Computed values

With r²SCAN, we obtain for a neutral Mn vacancy defect in NiMnP (space group P6̄2m) (27-atom supercell) an average DOS within approximately ±0.4 eV of the Fermi level of 0.490 states/eV per atom, a spin polarisation of the electronic states near the Fermi level of -3.32 %, a total magnetic moment per cell of 24.96 μB and a largest local spin magnetic moment μ_spin of 3.287 μB.
Calculations on neutral Mn on the Ni site (next to 4 Mn, 6 Ni and 2 Pt) in Ni₃Pt₃Mn₂ (space group P4mm) (32-atom supercell) with GGA-PBEsol yield an average DOS within approximately ±0.4 eV of the Fermi level of 0.963 states/eV per atom, a spin polarisation of the electronic states near the Fermi level of 20.50 %, a total magnetic moment per cell of 36.96 μB and a largest local spin magnetic moment μ_spin of 3.427 μB.
With WC, we obtain for In substituting for Al in Fe3Al (space group Fm-3m) (1 in 8) (remark: doubtful: the average over energy may be far from the value at the Fermi level itself, and can even change the other way) an average DOS within approximately ±0.4 eV of the Fermi level of 1.026 states/eV per atom and a spin polarisation of the electronic states near the Fermi level of -20.98 %.
With PBE+D3(BJ), we obtain for ordered Zr₀.₅Ti₀.₅Te₂ (space group C2/m) an average DOS within approximately ±0.4 eV of the Fermi level of 0.436 states/eV per atom, a free-carrier plasma energy averaged over all directions of 3.162 eV, a ρ × λ (directional average) of 24.96 10⁻¹⁶ Ω m² and an energy relative to the composition-weighted average of ZrTe₂ and TiTe₂ in their P3̄m1 forms of 15.28 meV/atom.
Calculations on PbMg₄Ba₂Sb₃ (space group P4̄m2) with r2SCAN+rVV10 yield an average DOS within approximately ±0.4 eV of the Fermi level of 0.335 states/eV per atom.
Calculations on Co₉Nb₂Ti (space group Cmmm) with GGA-PBE yield an average DOS within approximately ±0.4 eV of the Fermi level of 1.114 states/eV per atom, a spin polarisation of the electronic states near the Fermi level of -30.96 % and a largest local spin magnetic moment μ_spin of 0.675 μB.
Calculations on TaVC₂ (space group I4₁/amd) with GGA-PBE yield an average DOS within approximately ±0.4 eV of the Fermi level of 0.510 states/eV per atom.
Calculations on Co substituting for Ni in CuAl2-type Ta2Ni (space group I4/mcm) (25% Co) with GGA-PBE yield an average DOS within approximately ±0.4 eV of the Fermi level of 0.929 states/eV per atom.